Crystal & Space group & Functional & Excess of the least direct gap over the band gap by HSE06 with spin-orbit coupling [eV] & Narrowing of HSE06's band gap by spin-orbit coupling [eV] \\
\hline
In2Se3 & P-3m1 & HSE06 with spin-orbit coupling & 0.53 & 0.01 \\
Cs$_{4}$MgBi$_{2}$ & R$\bar{3}$m & HSE06 with spin-orbit coupling & 0.00 & 0.22 \\